First-principles data

crystal & symmetry & system & method & remark & calculated band gap E$_{g}$ [eV] & measured \\
\hline
tetragonal TaScO$_{4}$ & I$\bar{4}$m2, no. 119 & - & GW (G0W0@PBE) & - & 4.21 & - \\
tetragonal Mn$_{2}$LaGe$_{2}$ & I4/mmm, no. 139 & -4.5% biaxial strain in the (001) plane, other dimensions held & LDA & - & 0.00 & - \\
WMoSeTe3 & P3m1 & -1.5% biaxial strain in the (0001) plane & rev-vdW-DF2 & - & 0.65 & - \\
stannite HgCu$_{2}$SiTe$_{4}$ & I$\bar{4}$2m, no. 121 & - & PBE & doubtful: the gap is so narrow that the bands may be crossed or inverted & 0.11 & - \\
rhombohedral AlYO$_{3}$ & R$\bar{3}$c, no. 167 & - & PBEsol & - & 5.07 & - \\
α-quartz GeO2 & P3221 & - & HSE06@PBE & - & 5.29 & band gap 6.6 eV (hexagonal, quartz type) \\
MgNiZn & Imma & at 6 GPa & r2SCAN & - & 0.00 & - \\
kesterite-type SnZnCu$_{2}$S$_{4}$ & - & +0.8% biaxial strain in the (001) plane & PBEsol & doubtful: the gap is so narrow that the bands may be crossed or inverted & 0.09 & - \\
orthorhombic CdAu$_{2}$Pt$_{4}$Li & Pmmm, no. 47 & +1.2% biaxial strain in the (001) plane & LDA & - & 0.00 & - \\
trigonal LuYO$_{3}$ & P3m1, no. 156 & on the lattice of LaLuO3 & GW (G0W0@PBE) & doubtful & 4.97 & - \\
La2TiFeO6 & P4/mmm & at 5 GPa & r2SCAN+rVV10 & - & 0.00 & - \\
tetragonal MnTiSr$_{2}$O$_{6}$ & P4/mmm, no. 123 & +1.6% biaxial strain in the (001) plane & PBEsol & not the ground state & 0.00 & - \\
tetragonal VO$_{2}$ & I4/mmm, no. 139 & +1% biaxial strain in the (100) plane, other dimensions held & r2SCAN & - & 0.00 & unstrained VO2 (monoclinic): band gap 0.7 eV (semiconducting phase below 67 C) \\
wurtzite BeTe & P6$_{3}$mc, no. 186 & +1.5% uniaxial strain along [11-20] & SCAN & - & 2.27 & unstrained BeTe (F-43m): band gap 2.8 eV \\
Cs$_{2}$CdSeSO$_{6}$ & R3m, no. 160 & at 4.5 GPa & GW (G0W0@PBE) & - & 5.75 & - \\
trigonal Al$_{7}$GaN$_{8}$ & P3m1, no. 156 & at 3 GPa & PBE & - & 3.47 & - \\